First-principles data

Task: estimate the r2SCAN meta-GGA result for V₁₂IrGe₃ in Pmmm.
Answer: net magnetization 0.00 Bohr magnetons per atom

Task: estimate the DFT (PBEsol) result for ScPd in Pm-3m.
Answer: density 7.21 g/cc, formation energy ΔEcp relative to the most competing phases -66 meV atom⁻¹ and total density of states (TDOS) at EF 0.67 per eV per atom

Task: estimate the r2SCAN meta-GGA result for ZrGe₂O₆ in P3̄1m.
Answer: calculated band gap 4.12 eV

Task: estimate the r2SCAN meta-GGA result for Y2Pt in Pnma.
Answer: incompressibility 74 GPa

Task: estimate the a search for surface states (r2SCAN) result for AlAsO3 in R-3.
Answer: calculated extension of empty surface states into the gap from the conduction band edge 0.00 eV, calculated in-gap extent of occupied surface states above the bulk VBM 0.00 eV and calculated combined extension of occupied and unoccupied surface states into the gap 0.00 eV

Task: estimate the HSE06 hybrid DFT result for strontium hafnium oxide in R3̄.
Answer: calculated band gap 6.19 eV
Experiment gives SrHfO3 (cubic perovskite, Pm-3m) a band gap of 6.1 eV.

Task: estimate the r2SCAN+rVV10 result for Cu₃Sn₃S₈ in R3̄m.
Answer: density 4.88 g/cc, formation energy ΔEcp relative to the most competing phases 17 meV atom⁻¹, cohesive energy of the solid 3.84 eV atom⁻¹ and total density of states (TDOS) at EF 0.25 per eV per atom

Q: What does HSE06 hybrid DFT give for Pr₃SbO₇ in Cmcm (remark: 4f moments left out)?
A: The net magnetization is 0.00 Bohr magnetons per atom.

Q: What does r2SCAN meta-GGA give for Mn₃Ga₂Al₂ in P4/mmm?
A: The density is 5.83 g/cc, the formation energy ΔEcp relative to the most competing phases is 13 meV atom⁻¹, the cohesive energy of the solid is 3.47 eV atom⁻¹ and the total density of states (TDOS) at EF is 0.40 per eV per atom.

Q: What does r2SCAN meta-GGA give for the (110) surface of CuHg2InS4 in Pmn21?
A: The specific surface energy is 0.23 J m-2.

Task: estimate the r2SCAN meta-GGA result for zircon-type ZrSiO₄.
Answer: self-trapping energy of the hole polaron 0.32 eV and activation energy for hole hopping 0.12 eV

Q: What does HSEsol give for Cs₂CaTe₂ in Ibam?
A: The calculated direct gap Eg^dir is 3.30 eV, the calculated Eg (with SOC) is 2.87 eV, the density is 3.83 g/cc and the formation energy ΔEcp relative to the most competing phases is 44 meV atom⁻¹.

Task: estimate the HSE06 hybrid DFT result for Ba₁₆Hf₃Ti₁₂GeO₄₈ in I4mm.
Answer: formation energy -3.20 eV atom⁻¹

Task: estimate the RPBE result for a (130)-oriented Nb₄GaC₂ surface in Cmcm.
Answer: E_ads(H) from RPBE -1.19 eV, E_ads(Cl) from RPBE -2.34 eV and DFT-RPBE ΔΔE_ads(H − Cl) 1.15 eV

Task: estimate the r2SCAN meta-GGA result for La₂Pt₂Bi in P4/mbm.
Answer: net magnetization 0.00 Bohr magnetons per atom

Task: estimate the r2SCAN+D4 result for a (013)-oriented ordered Bi₂Se₁.₅S₁.₅ surface in Pmc2₁.
Answer: specific surface energy 0.33 J m-2